Simulation summary

Compound	Symmetry	Case	experimental value	Method	Result
fcc Pd	-	-	-	r2SCAN	DOS within ~0.2 eV of E_F 2.026 states/eV per atom; mean Fermi velocity ⟨v_F⟩ 2.970 10⁵ m/s
B1 CaS	-	at p = 0.5 GPa	CaS (Fm-3m) at ambient pressure: band gap 4.41 eV	HSE06@PBE	theoretical electronic band gap 3.6 eV
Pb2CdSe3	P-3m1	-	-	PBE	cell volume per atom 28 Å^3/atom
Sr3ZrTi2O9	Cmmm	-1.5% biaxial strain parallel to (001)	-	LDA	conduction-band effective mass 0.57 m0